First-principles data

Fe₂S₃ (ferric sulfide) (R-3c)
functional: LDA
density of states N(E) averaged over approximately EF ± 0.4 eV: 0.741 states/eV per atom

Al₂InAs₂Sb (P3m1), indium-site zinc (next to 1 As and 3 Sb), 1 out of 8
functional: r2SCAN
remark: doubtful: the moment doesn't fit the electron count, so bands are partly filled on this k-mesh
net μ_spin per cell: 0.556 μ_B
largest local magnetic moment (spin contribution): 0.046 μ_B

Al₃PAs₂ (P6₃mc), arsenic-site selenium (site 1 of 2), 1 out of 16
functional: LDA
remark: doubtful: it includes the strain energy of another functional's geometry
energy of substitution: 0.4 eV

Hf₂S (dihafnium sulfide) (P6₃/mmc)
functional: r2SCAN
V/N: 19 Å³/atom